formula  space group  functional  calculated E_gap [eV]
monoclinic ordered Hf₀.₇₅Ti₀.₂₅S₀.₅Se₁.₅  C2  HSE06+D3  0.83
trigonal ordered Hf₀.₇₅Ti₀.₂₅Se₂  P3̄m1  HSE06+D3(BJ)  0.76